DFT results

formula, symmetry, functional, total magnetic moment per atom [μB per atom]
TlNbOI4, C2, optB86b-vdW, 0.00
Zr₇Ta₈WC₁₆, "P-1, No. 2", DFT (r2SCAN), 0.00